Li2MoSiN4 (I-4, tetragonal); DFT (r2SCAN); energy of formation -0.88 eV/atom
MoTe3O9 (P21, monoclinic); r2SCAN+rVV10; energy of formation -1.40 eV/atom
LiInTe2 (lithium indium ditelluride) (R-3m, rhombohedral); r2SCAN+rVV10; energy of formation -0.66 eV/atom
Mg3H4O (R-3m, rhombohedral); r2SCAN+rVV10; energy of formation -0.90 eV/atom
CaBeGe (P63/mmc, hexagonal); DFT (r2SCAN); energy of formation -0.51 eV/atom
Na4NiPdC12 (P4/mmm, tetragonal); hybrid DFT (HSE06); energy of formation 0.77 eV/atom
Ge3Te5S (Cc, monoclinic); DFT (r2SCAN); energy of formation -0.09 eV/atom
MnFe3 (Fm-3m); DFT (r2SCAN); energy of formation 0.12 eV/atom
NaAlSbAs3 (Pnma); r2SCAN+rVV10; energy of formation -0.37 eV/atom
wurtzite aluminium arsenide (P63mc, hexagonal); r2SCANh; energy of formation -0.65 eV/atom; vs measured: AlAs (F-43m): formation enthalpy = -120 kJ/mol, or -0.6 eV/atom
Co3RuBe16Al3Si (R3m, rhombohedral); DFT (r2SCAN); energy of formation -0.34 eV/atom
ordered Cs0.5K0.5InSb4 (C2, monoclinic); r2SCAN+rVV10; energy of formation -0.27 eV/atom